Simulation summary

[r2SCAN] W [Im-3m], ordered alloy with As on 1 of 16 W sites, neutral W15As cell of symmetry Pm-3m, in tension along [100], other stresses relaxed: true tensile stress at 1% strain = 3.46 GPa, true tensile stress at 2.5% strain = 8.17 GPa, true tensile stress at 5% strain = 14.7 GPa, true tensile stress at 7.5% strain = 19.6 GPa, true tensile stress at 10% strain = 23.1 GPa, true tensile stress at 12.5% strain = 25.1 GPa
[LAK on r2SCAN geometries] amorphous ternary oxide containing indium and zinc in a mole ratio of 5 to 1, In atom (bonded to 5 O at 2.07 to 2.24 Å), defect-free, quenched sample 6 (remark: such values missed their lab check, which had only other elements; a learned potential made the glass): ¹¹⁵In nuclear quadrupole coupling constant (C_Q) = 318 MHz
[PBEsol ΔSCF on r2SCAN geometries] m-HfO₂, (Lu_{Hf}–Fᵢ) defect complex, charge -2, atom: O with 2 Hf at 2.00 to 2.08 Å, 1 Lu at 2.22 Å, 1 F at 2.31 Å and 1 O at 2.43 Å, 2.2 Å from the defect (remark: such values missed their lab check): O 1s XPS chemical shift vs. the equivalent site in the defect-free crystal = -1.02 eV, O 1s core-level shift with respect to the site-averaged pristine bulk value = -1.26 eV
[r2SCAN+rVV10//rev-vdW-DF2] adsorbed SiH₂Cl₂ on the Si-terminated CoSi₂(111) slab with a preadsorbed acac coverage of 3.4 nm⁻², 1.49 nm² cell, acac: acetylacetonate (remark: the same calculation in rev-vdW-DF2 missed its lab check on clean surfaces; the surface itself rearranges; the layer rearranges into a lower form than its reference; an adsorbed state may be short-lived; the layer has a lower arrangement that the search missed; the clean surface's cell may differ in width): weakening of adsorption relative to the clean surface (positive if weaker) = 0.12 eV
[HSE06] rhombohedral YOF, Ag_{Y} defect (remark: less sure for a partly filled d or f shell; a charge may not be stable; a lower state may be missing; the carriers may be the host's own; the host's gap may be too narrow): transition level (-2/-4) above E_v = 6.42 eV, transition level (-2/-4) below E_c = 0.22 eV
[HISS] an O vacancy near the interface of nitrided SiO2 on Si(001), 5.4 Å into the amorphous SiO2 from interface 1, at a site bonded to 2 Si, Fermi level at the VBM of Si, against O2 molecules (remark: one site in one model; not checked against measurements): formation energy, charge state 0 = 5.47 eV
[RPBE on r2SCAN geometries] initially bare TiN(100), then modified (N replaced by 3 F: 1.4 per nm²), recoil ejection of Ti from the surface, kick along the outward normal to the Ti atom, which has 4 Ti-N and 1 Ti-F bonds to the surface and lies 2.04 Å below the highest atom, 0.71 nm² cell at 0 K (remark: not checked against measurements; the free atom's calculated spin isn't the real one's): unrelaxed removal energy of neutral Ti (all atoms fixed) = 7.91 eV
[ωB97M-V/C-PCM//B3LYP-D4] aqueous reaction HF + H5FO9Si6 (SMILES F[Si]12O[SiH]3O[SiH]4O[SiH](O3)O[SiH](O[SiH](O4)O1)O2) → H6F2O9Si6 (SMILES O[SiH]1O[SiH]2O[SiH](O1)O[SiH]1O[SiH](O2)O[Si](F)(F)O1), undissociated molecules at 1 mol/L in pure water, no explicit solvent (remark: checked against only a few measurements): Δ_rG(25 °C) = -9.3 kJ mol⁻¹
[HISS] interstitial H in amorphous In-Sn oxide (In:Sn = 5:1), mean over sites (remark: a learned potential made the glass; not checked against measurements; some of its traps are shallow in r2SCAN, and may ionise in a larger cell): transition level (+1/-1) below E_c = -0.86 eV, energy of the conduction band minimum relative to the (+1/-1) transition level, after any downhill hop at each charge = -0.86 eV
[HSE06 ΔSCF] amorphous Al2O3 on amorphous In3GaZn2O8, O atom (bonded to 1 Zn at 1.96 Å, 2 In at 2.10 to 2.16 Å and 1 Ga at 2.14 Å; 5.0 Å from the defect's centre; 6.8 Å into the amorphous In3GaZn2O8 from the interface) at an O vacancy (charge +2; 6.8 Å into the amorphous In3GaZn2O8 from the interface) in a stack (remark: atoms' shifts narrowly missed their lab check; one small model of the interface; includes a wider rearrangement of the stack; an unsure alignment): ΔE_B(O 1s) referenced to the average line position inside the a-In₃GaZn₂O₈ layer without the defect = 0.11 eV
[rev-vdW-DF2] c-CH(CH₂CH₃)CH₂CH₂CH₂CH₂/Rh(100): d_max(C-C) within the adsorbate = 1.55 angstrom
[RPBE//rev-vdW-DF2] reaction Ru(CH2CHCH2)2(cod)* → Ru(cyclo[CCH2CH2CHCHCH2CH2CH])(CH2CHCH2)2* + H* on Ru(0001) precovered with 10.1 H per nm², 1.59 nm² cell, cod: 1,5-cyclooctadiene (remark: the search may have missed a lower arrangement of the layer): ΔΔE_TS (covered − clean, each vs. gas phase) = 0.77 eV
[LAK on r2SCAN geometries] amorphous In-Ga-Zn oxide (In:Ga:Zn = 1:1:2), In atom (bonded to 6 O; 3.63 Å from the defect) at an O vacancy holding one H (charge +1; as H on metal; the missing O was bonded to 1 Ga and 2 Zn; nearest metals Ga at 1.9 Å, Zn at 1.9 Å, Zn at 2.5 Å, Ga at 3.3 Å and Zn at 3.4 Å) (remark: such values missed their lab check, which had only other elements; a learned potential made the glass): ¹¹⁵In nuclear quadrupole coupling constant (C_Q) = -121 MHz
[r2SCAN molecular dynamics] BN, recoiling B atom, hexagonal BN structure, bonded to 3 N, 192-atom cell at 0 K, at r2SCAN+rVV10's lattice, kicked along [1 -0.49 -0.51 -0.02], 31° from pointing at a bonded neighbour, on a line that passes 0.1 Å from the B atom 2.5 Å ahead (remark: not checked against measurements): E_d (any lasting lattice damage) = 64.5 eV, displacement threshold energy E_d for creating a Frenkel pair of any atom = 64.5 eV
[PBE0-D3(BJ)/SMD//B3LYP-D4] Si–Si bond scission by aqueous HF₂⁻ in Si(OH)₃-Si(SiH₃)(GeH₃)₂ (SiGe cluster model), 3 further explicit waters, etchant at 1 mol/L, associative path (remark: this method missed its lab check): relative Gibbs energy of the pre-reactive complex (25 °C, separated reactants as zero) = 1.1 kJ mol⁻¹, activation free energy from the separated reactants to the first transition state (Si–F bond formation) at 25 °C = 56.7 kJ mol⁻¹, relative Gibbs energy of intermediate 1 (adduct, 25 °C, separated reactants = 0) = 31.9 kJ mol⁻¹, G(TS2) − G(separated reactants) for the Si–Si bond-breaking step at 25 °C = 39.4 kJ mol⁻¹, Gibbs energy of the 2nd intermediate with respect to the infinitely separated reactants at 25 °C (bond ruptured, new group attached to the centre) = 6.7 kJ mol⁻¹, G(TS3, H transfer) − G(isolated reactants) at 25 °C = 13.1 kJ mol⁻¹
[r2SCAN+rVV10] clean GaAs (111)A substrate with the (2×2) surface structure, reaction PH3(g) → PH2* + H* (dissociative adsorption; PH2 goes to the Ga atom and H to the As atom) at two bonded surface atoms (bare Ga and bare As), 1.66 nm² cell: net charge of the reacting Ga atom from Bader analysis of the transition state = 0.72 e, net charge of the reacting As atom from Bader analysis of the transition state = -0.55 e, net charge of the reacting P atom from Bader analysis of the transition state = 0.79 e, net charge of the reacting H atom from Bader analysis of the transition state = 0.02 e
[r2SCAN] interstitial Ag atom in borosilicate glass with a B:Si ratio of 4:15, Fermi level at mid-gap (remark: not checked against measurements; the glass is a bond-switching model): energetically favoured charge state = 1 e
[r2SCAN] cubic Mo₃Si [Pm3̄n], chlorine trapped by the molybdenum vacancy, Cl next to 6 Mo and 3 Si: minimum Cl-Mo distance = 2.37 angstrom, minimum Cl-Si distance = 2.50 angstrom, distance from Cl to the nearest ideal Mo lattice site (vacant) = 0.71 angstrom
[r2SCAN] hexagonal MoC [P6̄m2], Osᵢ defect (remark: not checked against measurements; it pushes an atom of Mo off its site): dissolution energy of Os, referenced to bulk Os = 9.70 eV
[HSE06 on r2SCAN geometries] amorphous oxide with a metal composition of In:Ga:Zn = 2:1:1, O atom (bonded to 3 In and 1 Ga; to 3 In, 1 Ga and 1 Zn without the defect; 3.21 Å from the defect) at interstitial H (charge -1; as a hydroxyl; nearest metals In at 2.4 Å, Ga at 2.5 Å, In at 2.8 Å, In at 2.8 Å and In at 3.2 Å) (remark: such values missed their lab check; a learned potential made the glass; it may ionize in a larger cell; metals trap two of the electrons, and in HSE06 such forms are almost never as stable as charge +1; includes a lasting rearrangement of the glass): ¹⁷O quadrupole coupling C_Q (eQV_zz/h) = 2.53 MHz
[r2SCAN on r2SCAN+rVV10 geometries] amorphous SiO₂ after drying, with 1.4 free OH/nm² and exposed, strained Si centers, C atom (in C2H6Al; bonded to 3 H and Al; one of 2 alike) of the adsorbed product of the step O-H* + AlMe3 → O-AlMe2* + CH4, coverage 0.69 per nm² (remark: one small patch, and a learned potential made the glass; the surface is metastable, as it has a lower form; the product may have lower forms): Bader effective charge of carbon in the ground state = -0.68 e, final-state Bader charge of C, including the core-hole charge = -1.38 e, screening electrons gained by the adsorbate with the core hole (Bader count, which overstates charge transfer) = 0.09, initial-state ΔBE(C 1s) range across like atoms (max − min) = 0.06 eV
[RPBE//r2SCAN+rVV10] clean Pd(111), reaction N2H4 → NHNH2* + H* (dissociative adsorption), 1.05 nm² cell (remark: not checked against measurements; its electronic state is in doubt): ΔE_ads before reaction (negative if bound) = -0.25 eV, reaction energy relative to the separated reactants = -0.21 eV
[rev-vdW-DF2] diffusion of subsurface B toward the Al/Ru-terminated RuAl(110) surface, 1.3 B atoms/nm², from its most stable site up to 2.15 Å deep to that on the surface (remark: not checked against measurements): overall activation barrier E_a (not ZPE-corrected) = 0.32 eV, ΔZPE‡ = -0.03 eV, attempt frequency at 300 °C = 8.5e+12 s⁻¹
[r2SCAN ΔSCF on r2SCAN+rVV10 geometries] amorphous Si2N2O with 1.7 NH2, 3.4 OH and 3.4 NH per nm², Hf atom (bonded to 4 I, and to O of the surface) of intact adsorbed HfI4, coverage 0.85 per nm² (remark: not checked against measurements; one small patch, and a learned potential made the glass; the surface is metastable, as it has a lower form; a bond of the surface opens; less sure for a transition metal in a compound): hafnium 4f7/2 core-electron binding energy shift (ΔCEBE) from Hf bonded to 4 I in gaseous HfI₄ = -2.21 eV, initial-state Hf 4f7/2 chemical shift referenced to Hf bonded to 4 I atoms in the free HfI₄ molecule = -1.48 eV, final-state contribution to the Hf 4f7/2 core-level shift relative to Hf bonded to 4 I in gas-phase HfI₄ = -0.73 eV
[r2SCAN with semicore states] amorphous oxide with a metal composition of In:Ga:Zn = 2:3:1, In atom (bonded to 6 O at 2.10 to 2.45 Å), defect-free, quenched sample 6 (remark: such values missed their lab check, which had only other elements; a learned potential made the glass): ¹¹⁵In nuclear quadrupole coupling constant (C_Q) = -258 MHz
[r2SCAN on HSE06 geometries] α-Al₂O₃, (F_{O}–Mg_{Al}) defect complex, charge +1, spin 1/2, about C1 symmetry, nucleus: F with 2 Al at 1.88 to 2.06 Å and 1 Mg at 1.93 Å, part of the defect, 4.11 Å from the atom with the most spin (remark: HSE06, which gave the structure, may spread the hole too far; in a test radical the isotropic part was over 25% off the all-electron value): isotropic ¹⁹F hyperfine coupling constant = -0.67 MHz, anisotropic ¹⁹F hyperfine constant b (A∥ = a + 2b) = 0.77 MHz
[HSE06 ΔSCF on r2SCAN geometries] amorphous Ga-Zn oxide (Ga:Zn = 1:1), Zn atom (neighbours O at 1.97, 2.00 and 2.06 Å; H at 1.58 Å; nearest metal Zn at 2.78 Å; 1.58 Å from the defect) at an O vacancy holding one H (charge +1; as H on metal; the missing O was bonded to 1 Ga and 2 Zn; nearest metals Zn at 1.6 Å, Zn at 1.9 Å, Ga at 2.8 Å, Ga at 3.2 Å and Ga at 3.4 Å) (remark: not checked against measurements; a learned potential made the glass; includes a lasting rearrangement of the glass; without the cell's charged background, about 0.2 eV higher per unit of positive charge): Zn 2p XPS binding energy shift vs. the mean over Zn atoms in the defect-free film = 0.37 eV
[rev-vdW-DF2] O incorporated interstitially just under the mixed Ni–Si termination of NiSi(010), axes b < a < c, 1.7 O atoms/nm², most stable site 2.15 to 4.3 Å deep (remark: metastable, as a structure with a displaced host atom lies lower): Δz of O from the topmost clean-surface atoms (positive outward) = -3.11 angstrom, shortest d(O–Si) = 1.71 angstrom, shortest d(O–Ni) = 2.02 angstrom, AIM atomic charge q_O = -1.49 e
[RPBE//r2SCAN+rVV10] Cl/Si(100)-(2×1) with Cl-Si-Si-Cl dimers, etch step ClF(g) → Cl (on the site's neighbour Si and a further Si) + F (on the site's own Si), with the surface's Si-Si parted, and Si-Cl formed (the first reaction of ClF near the Si-Si dimer bond of (*Si)2(*SiCl)SiCl), 1.18 nm² cell (remark: r2SCAN+rVV10 missed its lab check on barriers; a state is metallic, and so sensitive to the k-mesh; another bond may react more easily): activation energy from the adsorbed state = 0.89 eV, ΔE_TS vs. isolated reactants = 0.99 eV, effective activation energy E_a,eff (greatest rise from any state to any later state) = 0.99 eV
[DD-PBE0 on HSE06 geometries] cubic Y₂O₃ [Ia3̄], Cu_{Y} defect, charge +1, spin 1/2, on the Y site with 6 O at a mean 2.28 Å, about C1 symmetry, nucleus: Y with 6 O at 2.20 to 2.29 Å, 2.27 Å from the atom with the most spin (remark: hardly checked against measurements for such a metal; the isotropic part lacks core polarization): A_iso(⁸⁹Y) = 8.15 MHz, ⁸⁹Y uniaxial hyperfine constant (A∥ − a_iso)/2 = -0.17 MHz
[r2SCAN on HSE06 geometries] GaN, (Ca_{Ga}–Zn_{Ga}) defect complex, charge -1, spin 1/2, about Cs symmetry, nucleus: Zn with 4 N at 2.00 to 2.03 Å, part of the defect, 2.03 Å from the atom with the most spin (remark: the isotropic part lacks core polarization): a_iso(⁶⁷Zn) = -25.3 MHz, axial component (A∥ − A_iso)/2 of the ⁶⁷Zn hyperfine tensor = 3.43 MHz
[ωB97M-V without VV10//ωB97X-D3(BJ)] gaseous SbCl3(SMe2), name: trichloro(dimethyl sulfide)antimony (remark: not checked against measurements): static isotropic electronic polarizability α_iso = 20.4 Å^3